r2SCAN+rVV10 run on Cu2MgSiSe4 (Pmn21) finished: calculated least direct gap = 1.36 eV